First-principles data

| Crystal | Symmetry | System | Method | Remark | Ionization potential [eV] |
|---|---|---|---|---|---|
| cubic BiRb3 | - | (110) face, 9.5 Å thick film | r²SCAN | - | 2.63 |
| orthorhombic-I zirconium(IV) oxide | Pbca | (010) face, 15.1 Å thick film | GGA-PBEsol | - | 7.14 |
| magnesium mercury zinc sulfide Mg2HgZnS4 | I-42m | (100) face, 11.3 Å thick film | r²SCAN | - | 6.12 |
| potassium strontium antimonide KSrSb | P6_3/mmc | (11-20) face, 11.5 Å thick film | mTASK | - | 2.32 |
| barium zinc bismuth antimonide BaZnBiSb | I4/mmm | (100) face, 4.5 Å thick film | HSE | - | 4.50 |
| Bi4S2Sb2Te7 | - | free-standing 2D crystal | TM | doubtful | 5.34 |
| In2Ga3As2Sb3 | Imm2 | (100) surface, 6.5 Å film | HSE | - | 4.87 |
| GeInS3 | - | neutral Ge on the S site (Ge_S) (site 3 of 3) in a sheet, calculated in a cell of 30 atoms | GGA-PBEsol | doubtful | 5.37 |